Crystal & System & Functional & Remark & Result \\
\hline
one F atom on free-standing graphene with a four-atom hole (one C and its three neighbours) whose 6 rim atoms each carry one H & - & rev-vdW-DF2 on r2SCAN+rVV10 geometries & r2SCAN+rVV10 missed the one such barrier measured; only between two bound sites, not for getting free; leaving the opening costs more; partly strain, at r2SCAN+rVV10's lattice constant & barrier height for translocation through the sheet starting from where it lands 0.68 eV; energy barrier for crossing the sheet from the most stable site 0.85 eV \\
one O atom on free-standing graphene with a six-atom hole (one ring) whose 6 rim atoms each carry one F & - & RPBE-D3(0) on r2SCAN+rVV10 geometries & r2SCAN+rVV10 missed the one such barrier measured; only between two bound sites, not for getting free; partly strain, at r2SCAN+rVV10's lattice constant & barrier height for translocation through the sheet starting from where it lands 0.79 eV \\
one calcium atom on an unsupported InSe monolayer with one selenium vacancy on the upper side & - & RPBE on r2SCAN+rVV10 geometries & not checked against measurements; from below, a trap on the path costs more to leave; leaving the opening costs more & permeation barrier through the sheet from the upper side, relative to the adsorption site where the atom lands 1.35 eV; bottom-to-top penetration barrier (E_b) from the as-landed adsorbed state 1.82 eV \\
single Pb atom on freestanding monolayer 1H-MoS2 with a top-and-bottom S pair both substituted by O & - & HSE06+rVV10 on r2SCAN+rVV10 geometries & not checked against measurements; assumes that the spin changes freely & cross-layer diffusion barrier starting at the landing site 5.84 eV \\
one H atom on free-standing graphene with a divacancy & - & rev-vdW-DF2 on r2SCAN+rVV10 geometries & r2SCAN+rVV10 missed the one such barrier measured; a trap on the path costs more to leave; only between two bound sites, not for getting free; leaving the opening costs more; partly strain, at r2SCAN+rVV10's lattice constant & barrier height for translocation through the sheet starting from where it lands 0.16 eV \\
one Si atom on free-standing monolayer h-BN, 21.8° tilt grain boundary (pentagons and heptagons, B–B bonds) & relaxed defect not equivalent on both faces, the upper face chosen by convention & r2SCAN+rVV10 & r2SCAN+rVV10 missed the one such barrier measured; bonds of the sheet break open; the atom probably desorbs more easily than it passes & E_b (from above, from the landing site) 2.16 eV; barrier for passage through the layer for an atom arriving from below, measured from where it lands 2.08 eV \\
one In atom on free-standing graphene with a single C vacancy, at 2% biaxial tension & - & r2SCAN+rVV10 & not checked against measurements; assumes that the spin changes freely & cross-layer diffusion barrier starting at the landing site 2.92 eV \\
one In atom on free-standing monolayer 1H-MoS2 with one S vacancy in the top face, under 6% biaxial tensile strain & - & r2SCAN+rVV10 & not checked against measurements; assumes that the spin changes freely & permeation barrier through the sheet from the upper side, relative to the adsorption site where the atom lands 3.31 eV; bottom-to-top penetration barrier (E_b) from the as-landed adsorbed state 3.00 eV \\
V adatom on freestanding 1H-MoS2 (monolayer) with a triple S-column vacancy around one ring & - & r2SCAN+rVV10 & not checked against measurements; leaving the opening costs more & cross-layer diffusion barrier starting at the landing site 1.57 eV \\
single Cd atom on freestanding pristine monolayer 1T-HfS2 & - & HSE06+rVV10 on r2SCAN+rVV10 geometries & not checked against measurements; may not be converged & cross-layer diffusion barrier starting at the landing site 5.03 eV \\
one Se atom on free-standing monolayer h-BN with a single-ring six-atom nanopore & - & r2SCAN+rVV10 & r2SCAN+rVV10 missed the one such barrier measured; the atom falls into the opening, which then holds it; leaving the opening costs more & barrier height for translocation through the sheet starting from where it lands 0.00 eV \\
one gallium atom on an unsupported 1H-WSe2 monolayer with two neighbouring selenium vacancies on the upper side & - & r2SCAN+rVV10 & not checked against measurements & permeation barrier through the sheet from the upper side, relative to the adsorption site where the atom lands 3.44 eV; bottom-to-top penetration barrier (E_b) from the as-landed adsorbed state 2.63 eV \\
one Nb atom on free-standing pristine monolayer 1T-HfSe2 & - & HSE06+rVV10 on r2SCAN+rVV10 geometries & not checked against measurements; may not be converged & cross-layer diffusion barrier starting at the landing site 2.31 eV \\
one N atom on free-standing monolayer 1H-WS2 with a double S vacancy spanning both faces at minimum separation & - & r2SCAN+rVV10 & r2SCAN+rVV10 missed the one such barrier measured; bonds of the sheet break open; only between two bound sites, not for getting free; leaving the opening costs more & barrier height for translocation through the sheet starting from where it lands 0.35 eV \\
single Cl atom on free-standing single-layer 1H-MoS2 with a monovacancy in the upper S plane & - & r2SCAN+rVV10 & r2SCAN+rVV10 missed the one such barrier measured; bonds of the sheet break open; new bonds form within the sheet; the guest pulls one of the sheet's atoms from its place; the atom probably desorbs more easily than it passes & E_b (from above, from the landing site) 6.65 eV; barrier for passage through the layer for an atom arriving from below, measured from where it lands 4.42 eV \\
single V atom on free-standing ML 1T-TiS2 with a top-bottom S vacancy pair at the shortest possible separation & - & rev-vdW-DF2 on r2SCAN+rVV10 geometries & not checked against measurements; the empty opening is metastable; assumes that the spin changes freely & cross-layer diffusion barrier starting at the landing site 0.90 eV \\